Simulation summary

| formula | space group | functional | density of states N(E) averaged over approximately EF ± 0.4 eV [states/eV per atom] |
|---|---|---|---|
| TaNbMoMn | P4mm, no. 99 | r2SCAN+rVV10 | 0.619 |
| La3Ru | Pnma, no. 62 | DFT (r2SCAN) | 1.064 |